DFT results

* V4AlSn (I422): DFT-r2SCAN density 6.183 g/cc, average nearest-neighbor distance 2.338 Å, cell parameter a 6.020 Å, lattice parameter c 5.180 Å, mean distance d_avg of the 5 nearest atoms from the V site 2.597 Å